Computed values

crystal & case & functional & remark & relative energy ΔE with respect to the lowest-energy configuration of site symmetry -42m [eV] & mean NN distance d$_{NN}$ of V [Å] & V offset from the regular lattice position [Å] & magnetic moment per dopant atom [μB] \\
\hline
3C-SiC (F-43m) with V on 6.25% of the Si sites (3.0×10²¹ cm⁻³) & periodic array of neutral dopants, at the undoped r2SCAN lattice, a competing form, site symmetry -43m & r2SCAN & not checked against measurements & 0.12 & 1.962 & 0.00 & 1 \\